Calculated properties

| compound | symmetry | functional | result |
|---|---|---|---|
| ordered Cd0.5Zn0.5Te | No. 122 | r2SCAN+rVV10 | volume 31.2 Å³ per atom |
| HgLi2Pb | No. 225 | isotropic Eliashberg theory in r2SCAN | superconducting temperature by isotropic Eliashberg theory in r2SCAN 3.7 K |
| Hf2ScSe6 | No. 162 | r2SCAN+rVV10 | density 6.53 g/cm³; energy above competing phases 61 meV/atom; cohesive energy 5.28 eV/atom; states at Fermi level 0.31 per eV per atom |
| BrCa2H3 | No. 164 | r2SCAN+rVV10 | formation energy -1.11 eV per atom |